LAK on r2SCAN geometries predicts that an O atom (bonded to 1 In and 2 Ga at 1.83 to 2.16 Å) (the higher in coupling of 2 such) in InGaZnO4 quenched into the amorphous state at 3 K ps⁻¹ (defect-free, quenched sample 1) (remark: such values missed their lab check; a learned potential made the glass) has a quadrupole coupling C_Q of ¹⁷O of 4.01 MHz.